First-principles data

crystal  space group  system  method  remark  result
Lu2IrCo  P4/mmm  keeping the Sc2IrCo lattice  revTPSS  -  density of states within about 0.2 eV of the Fermi energy 0.353 states/eV per atom; mean Fermi velocity ⟨vF⟩ 6.014 10⁵ m/s
carbon ditelluride  P42/mnm  -  DD-PBE0+SOC  -  calculated direct band gap 2.101 eV
Ga4AlAs2Sb3  Imm2  -  HSE06  -  calculated band-gap energy 0.84 eV
Zr5Si4  R-3m  +0.75% (0001) biaxial strain  SG4  -  volume per atom 19.7 Å³ per atom
SrCa5Pt3Li3  Cm  -  LDA  doubtful: the average over energy may be far from the value at the Fermi level itself, and can even change the other way  density of states within about 0.4 eV of the Fermi energy 0.547 states/eV per atom
Sc2AlB2N5  R3m  under 1.5 GPa pressure  PET-MAD-S 1.6 (machine-learned potential)  -  volume per atom 11.4 Å³ per atom
BaMgCu2P2  P-3m1  -1.5% (10-10) biaxial strain  r²SCAN  -  calculated band-gap energy 0.00 eV
Sc3RhPd2Ga3  P-62m  -  HISS+SOC  -  calculated band-gap energy 0.00 eV